{"formula": "Al2TeSe", "sg": "No. 160", "xc": "r2SCAN+rVV10", "ΔH_f [eV/atom]": -0.59}
{"formula": "Ba3Ga4", "sg": "No. 71", "xc": "r2SCAN+rVV10", "ΔH_f [eV/atom]": -0.50}
{"formula": "lead-tin yellow type I (Pb2SnO4)", "sg": "No. 135", "xc": "r²SCAN", "ΔH_f [eV/atom]": -1.54}
{"formula": "Cu2ZnSiTeSe3", "sg": "No. 8", "xc": "r²SCAN", "ΔH_f [eV/atom]": -0.41}
{"formula": "YMgSn", "sg": "No. 139", "xc": "r²SCAN", "ΔH_f [eV/atom]": -0.68}
{"formula": "RbZn4P3", "sg": "No. 123", "xc": "HSE06", "ΔH_f [eV/atom]": -0.39}
{"formula": "Bi8Te7", "sg": "No. 164", "xc": "r2SCAN+rVV10", "ΔH_f [eV/atom]": -0.21}
{"formula": "Nd2CoAl4Ge2", "sg": "No. 139", "xc": "r²SCAN", "ΔH_f [eV/atom]": -0.67}
{"formula": "GaAlS3", "sg": "No. 9", "xc": "r2SCAN+rVV10", "ΔH_f [eV/atom]": -1.03}
{"formula": "Sc4CoRu3", "sg": "I4/mmm", "xc": "r²SCAN", "ΔH_f [eV/atom]": -0.50}
{"formula": "CsMgNbO4", "sg": "F-43m", "xc": "r²SCAN", "ΔH_f [eV/atom]": -2.75}
{"formula": "CoGa4", "sg": "No. 166", "xc": "r²SCAN", "ΔH_f [eV/atom]": -0.07}
{"formula": "margarosanite (Ca2PbSi3O9)", "xc": "r²SCAN", "ΔH_f [eV/atom]": -2.98}
{"formula": "Li2InAlTe4", "sg": "No. 82", "xc": "HSE06+D3", "ΔH_f [eV/atom]": -0.75}
{"formula": "Ti3NbC", "sg": "No. 12", "xc": "r²SCAN", "ΔH_f [eV/atom]": -0.35}
{"formula": "Mg4AuSn", "sg": "Pnma", "xc": "r²SCAN", "ΔH_f [eV/atom]": -0.34}
{"formula": "Sr5P8", "sg": "C2/m", "xc": "r2SCAN+rVV10", "ΔH_f [eV/atom]": -1.07}
{"formula": "Magnéli phase tetravanadium heptoxide", "xc": "HSEsol", "ΔH_f [eV/atom]": -2.72, "expt.": "formation enthalpy = -635 kcal/mol (298 K)"}
{"formula": "CdBeSe2", "sg": "No. 122", "xc": "r2SCAN+rVV10", "ΔH_f [eV/atom]": -0.81}
{"formula": "Sc5Se6", "sg": "No. 12", "xc": "r²SCAN", "ΔH_f [eV/atom]": -1.92}
{"formula": "Y8TiN6", "sg": "No. 148", "xc": "r²SCAN", "ΔH_f [eV/atom]": -1.45}
{"formula": "YMoN2", "sg": "No. 2", "xc": "r²SCAN", "ΔH_f [eV/atom]": -1.15}
{"formula": "Cd4BeSe5", "sg": "No. 82", "xc": "HSE06", "ΔH_f [eV/atom]": -0.77}
{"formula": "BaZnIn6", "sg": "No. 123", "xc": "r²SCAN", "ΔH_f [eV/atom]": -0.32}